Computed values

At the LDA level, a (100)-oriented surface of NpAsTe (space group P4/nmm) (10.1 Å film) shows a mean density of states in a window of roughly ±0.2 eV centred on EF of 3.142 states/eV per atom, a spin polarization near the Fermi level of 95.31 % and a highest spin magnetic moment among all atomic sites of 3.583 μ_B.

At the TASK level, Ta2N (space group P-31m) shows a mean density of states in a window of roughly ±0.4 eV centred on EF of 0.324 states/eV per atom.

At the LDA level, HfSnS4 (space group Pmc2_1) shows a calculated smallest valence-to-conduction band gap at the same k-point of 0.778 eV.

According to r2SCAN+rVV10, a neutral oxygen monovacancy (3-fold site) in Na4AuCoO5 (space group Cmcm) (44-atom cell) has a calculated maximum gap around the Fermi energy of 1.094 eV and a calculated E_LUMO − E_HOMO of 0.185 eV.

According to r2SCAN, a (11-20)-oriented surface of TiIrPt (space group P6_3/mmc) (8.7 Å film) has an E_vac − EF of 5.0 eV.

At the HSE06 level, Li substituting for Ni (next to 4 Cu, 1 Sb and 3 Sn) in Ni6Cu3Sn2Sb (space group P-3m1) (1 in 24) shows a mean density of states in a window of roughly ±0.4 eV centred on EF of 0.356 states/eV per atom.

According to HSE06, a (11-20)-oriented surface of Ta10Ge7 (space group P-31m) (7.7 Å film) has a calculated bandgap energy of 0.0 eV.

According to MACE-MPA-0 (machine-learned potential), a neutral N interstitial in Ta5V5Si6 (space group Amm2) (32-atom cell, from the pure elements) has an E_f of -2.7 eV.

At the r2SCAN level, the (11-20) surface of Zr2PtPdGa2 (space group P-6m2) (8.9 Å film) shows a mean density of states in a window of roughly ±0.2 eV centred on EF of 0.762 states/eV per atom.

According to r2SCAN+D3(BJ), bromine replacing selenium in Cu3NbSeTe3 (space group R3m) (1 in 4) has a substitutional energy of 1.2 eV.

According to PET-MAD-S 1.6 (machine-learned potential), Y3RhIn2Al3 (space group P-62m) has a formation enthalpy of -0.8 eV atom⁻¹.

According to r2SCAN, ordered Ir2Si0.75Ge0.25 (space group Pm) has an atomic volume of 14 Å^3/atom.

At the optPBE-vdW level, Sr substituting for Ca in Ca2In8Sn (space group Cmmm) (1 in 6) (remark: doubtful: it includes the strain energy of another functional's geometry) shows a substitutional energy of 0.0 eV.

At the HSE06 level, mercury replacing cadmium (next to 4 Te) in PbCd2STe2 (space group P3m1) (1 in 8) shows a substitutional energy of 0.7 eV.

According to MACE-MPA-0+D3(BJ) (machine-learned potential), iridium replacing tantalum in TaTe4 (tantalum tetratelluride) (space group C2/c) (1 in 6) has a substitutional energy of 2.2 eV.

At the PBEsol level, the (10-10) surface of Zr2NiP2 (space group P63/mmc) (13.0 Å film) shows a calculated bandgap energy of 0.0 eV.

According to optB86b-vdW, a (100)-oriented surface of La2Ni2Sn (space group P4/mbm) (11.2 Å film) has a mean density of states in a window of roughly ±0.2 eV centred on EF of 0.667 states/eV per atom.

According to MS1, a (101)-oriented surface of Nb8Au (space group I4/mmm) (6.4 Å film) has an E_vac − EF of 3.6 eV.

At the r2SCAN+SOC level, Hf substituting for Y in YNiAl5 (space group P4/mmm) (1 in 4) shows a mean density of states in a window of roughly ±0.4 eV centred on EF of 0.297 states/eV per atom.

At the optB88-vdW level, LaTe2S (space group Cmcm) shows a calculated bandgap energy of 0.0 eV.

According to PBEsol, Y2PdAu3Al4 (space group P-4m2) has a mean density of states in a window of roughly ±0.4 eV centred on EF of 0.485 states/eV per atom.

According to PBEsol, the (001) surface of RuRh5Al6 (space group Immm) (6.3 Å film) has an E_vac − EF of 4.8 eV.

According to r2SCAN, ScGa2F9 (space group P-3m1) has a mass density of 3.416 g/cc, a lattice constant a of 5.456 Å, a lattice parameter c of 6.702 Å and an avg. distance from Sc to its 6 NNs of 2.011 Å.

According to PBEsol, BaCo2Si2 (space group I4/mmm) has a mean density of states in a window of roughly ±0.2 eV centred on EF of 0.368 states/eV per atom, a shear modulus (VRH average) of 51.33 GPa, an E_Hill of 126.2 GPa, a C11 of 164.1 GPa, a C12 of 60.59 GPa and a C13 of 54.26 GPa.